DFT results

| formula | symmetry | system | experiment | theory | result |
|---|---|---|---|---|---|
| orthorhombic barium nickel oxide BaNiO2 | Cmcm | - | - | r²SCAN+U | density ρ 6.03 g/cm^3; formation energy with respect to competing phases 22 meV atom⁻¹ |
| MgTa7O12 | R3 | - | - | PBEsol | density ρ 9.34 g/cm^3; formation energy with respect to competing phases 33 meV atom⁻¹; N(EF) 0.43 per eV per atom |
| rhombohedral Ca-Sm-Rh compound Ca5Sm2Rh | R-3m | spin-restricted | - | r2SCAN | density ρ 3.24 g/cm^3; N(EF) 1.059 per eV per atom |
| hexagonal rubidium magnesium hydride RbMgH3 | P63/mmc | - | - | r2SCAN | density ρ 2.26 g/cm^3; formation energy with respect to competing phases 29 meV atom⁻¹; cohesive energy per atom 2.20 eV/atom |
| orthorhombic potassium tungsten nitride KW2N4 | Pmm2 | - | - | r2SCAN | density ρ 7.37 g/cm^3; formation energy with respect to competing phases 280 meV atom⁻¹; cohesive energy per atom 5.42 eV/atom; N(EF) 0.17 per eV per atom |
| monoclinic Fe6Si6H | P21 | - | - | r2SCAN | density ρ 6.32 g/cm^3; formation energy with respect to competing phases 42 meV atom⁻¹; cohesive energy per atom 4.70 eV/atom; N(EF) 0.15 per eV per atom |
| triclinic zinc gallium fluoride ZnGaF5 | P-1 | - | - | r2SCAN | density ρ 4.83 g/cm^3; formation energy with respect to competing phases 33 meV atom⁻¹; cohesive energy per atom 3.98 eV/atom |
| orthorhombic gallium sulfide GaS | Pnnm | - | GaS (hexagonal (lamellar), P63/mmc): density = 3.86 g/cm³ | r2SCAN | density ρ 3.70 g/cm^3; cohesive energy per atom 3.61 eV/atom |